First-principles data

MACE-MPA-0 (machine-learned potential) run on Pd2PtFe9(0001) surface (P-3m1), 19.1 Å slab finished: surface energy = 1.7 J/m^2
MACE-MPA-0 (machine-learned potential) run on PdNi5 (P-3m1), (11-20) surface, 7.6 Å film finished: surface energy = 2.4 J/m^2
PBEsol run on InCu2Mg(110) surface (Fm-3m), 6.6 Å slab finished: surface energy = 1.0 J/m^2
LDA run on Al3Co4Fe(110) surface (P4/mmm), 10.0 Å slab (remark: doubtful: it includes the strain energy of another functional's geometry) finished: surface energy = 2.7 J/m^2
MACE-MPA-0 (machine-learned potential) run on Bi2Sn4P(10-11) surface (R-3m), 11.0 Å slab finished: surface energy = 0.3 J/m^2
HSE06 run on CoSc2Mg(110) surface (P4/mmm), 6.6 Å slab (remark: doubtful: it includes the strain energy of another functional's geometry) finished: surface energy = 1.4 J/m^2
MACE-MPA-0 (machine-learned potential) run on Al4PAs2Sb (I-42m), (100) surface, 5.7 Å film finished: surface energy = 0.4 J/m^2
HSE06 run on La5NS4 (I4/mmm), (110) surface, 11.5 Å film (remark: doubtful: it includes the strain energy of another functional's geometry) finished: surface energy = 0.5 J/m^2
MEAM (force field) run on Ni3Co2(10-11) surface (R-3m), 8.4 Å slab finished: surface energy = 2.0 J/m^2
MACE-MPA-0 (machine-learned potential) run on MgZn2P2 (P-3m1), (11-20) surface, 9.8 Å film finished: surface energy = 0.7 J/m^2
HSE06 run on CrAsTe(100) surface (Pca21), 6.3 Å slab finished: surface energy = 0.6 J/m^2
MACE-MPA-0 (machine-learned potential) run on CoTi4(100) surface (I4/m), 3.5 Å slab finished: surface energy = 2.0 J/m^2